Measurements on unstrained PbCl2 (orthorhombic, Pnma) find a band gap of 4.86 eV (5 K, from n=1 and n=2 excitons, assumed hydrogenic, exciton series). With HSE06@PBE, we obtain for cotunnite (PbCl2) (space group No. 62) ([100] axis strained uniaxially by -0.8%) a calculated smallest direct gap of 5.002 eV. With GGA-PBEsol, we obtain for ordered ZrS1.25Te0.25Se0.5 (space group No. 8) a calculated band gap of 0.00 eV. Calculations on YLuTaNbO8 (space group P2) with mBJ yield a mean electron mass of 3.74 electron masses. With MACE-MPA-0 (machine-learned potential), we obtain for Pt5IrGe2Si (space group No. 6) (remark: without LO-TO splitting) a top optical phonon of 370 cm⁻¹.